DFT results

Crystal	Space group	System	Method	Remark	Computed band gap [eV]
Ta5 V1	P4/mmm	+1.5% uniaxial strain along [110]	r²SCAN+D3(BJ)-ATM	-	0.00
Mg1 Pb2 S1 Se2	Cmc21	on the lattice of MgHg2SSe2	DFT-HSE06	-	0.58
Co1 Cu1 Pt1 Ti1	F-43m	-	DFT-PBEsol	-	0.00
W2CrSe4Te2	P3m1	-3.6% uniaxial strain along [0001]	HSEsol	not the ground state; doubtful	1.14